First-principles data

PtSn<sub>2</sub>S<sub>6</sub> [C2/m], free-standing 2D crystal, 1 layer / HSE12s / electron affinity: 4.6 eV
(110) ordered Mg<sub>0.5</sub>Hg<sub>0.5</sub>Se surface [I-42d], 4.2 Å film / HSE12 / electron affinity: 3.5 eV
LaTlSSe [R3m], (11-20) surface, 6.4 Å film / hybrid DFT (HSE06) / electron affinity: 2.6 eV
RaRhF6 [R-3m], (11-20) surface, 3.8 Å film / DFT (r2SCAN) / electron affinity: 6.3 eV
(11-20) PbMgSSe surface [P-6m2], 10.0 Å film / SCAN+rVV10 / electron affinity: 4.1 eV
Ag2AuVS4 [I-42m], (100) surface, 11.1 Å film / HSEsol+SOC (remark: doubtful: this k-mesh is coarse for a metal) / electron affinity: 5.3 eV
(100) Sn<sub>2</sub>Pb<sub>3</sub>S<sub>4</sub>Se surface [I4mm], 8.3 Å film / hybrid DFT (HSE06) (remark: doubtful: the cells may differ in a second way, such as a distortion that only some of them made, so their differences needn't come from the stated change) / electron affinity: 3.2 eV
(010) ordered Cd<sub>0.75</sub>Hg<sub>0.25</sub>S surface [Pmn2<sub>1</sub>], 14.3 Å film / DFT (r2SCAN) / electron affinity: 4.7 eV
(110) Cd<sub>2</sub>OS surface [Cmc2<sub>1</sub>], 10.5 Å film / hybrid DFT (HSE06) (remark: doubtful: the cells may differ in a second way, such as a distortion that only some of them made, so their differences needn't come from the stated change) / electron affinity: 4.5 eV
(11-20) BiAgSr surface [P6<sub>3</sub>mc], 9.8 Å film / hybrid DFT (HSE06) / electron affinity: 3.3 eV
RuCs<sub>4</sub>O<sub>4</sub>, (010)-oriented film, about 13 Å thick (on the ordered crystal's own axes), with S for the outermost O / AM05 / electron affinity: 1.1 eV
(100) Al<sub>2</sub>Ga<sub>3</sub>InP<sub>6</sub> surface [C2], 11.7 Å film / r²SCAN+D3(BJ)-ATM / electron affinity: 4.2 eV
(110) Ag<sub>2</sub>SiAs<sub>2</sub> surface [I-42d], 9.6 Å film / r²SCAN+D3(BJ)-ATM / electron affinity: 4.0 eV
Pb2SeTe [I41/amd], (100) surface, 15.7 Å film / DFT-LDA / electron affinity: 4.0 eV
Cd3Zn2Te5 [Cm], (010) surface, 6.7 Å film / hybrid DFT (HSE06) / electron affinity: 3.4 eV
ReTe<sub>2</sub>, neutral tellurium vacancy defect (Vac<sub>Te</sub>) (site 3 of 4) in a sheet, 36-atom cell / DFT (PBEsol) / electron affinity: 3.8 eV